Simulation summary

PBEsol+U run on tetragonal Ca3BeN2O (space group P4/mmm) finished: mh* (harmonic average over directions) = 0.697 mₑ
r2SCAN run on tetragonal K2Mg2SbBi (space group P4mm) finished: mh* (harmonic average over directions) = 0.522 mₑ, GH = 15.35 GPa, E_Hill = 37.93 GPa, C11 = 56.67 GPa, C12 = 6.92 GPa